First-principles data

CSi3O8 [P3m1] by GGA-PBEsol → electron effective mass 0.61 mₑ
InGaAlP3 [Cm] by r²SCAN → electron effective mass 0.37 mₑ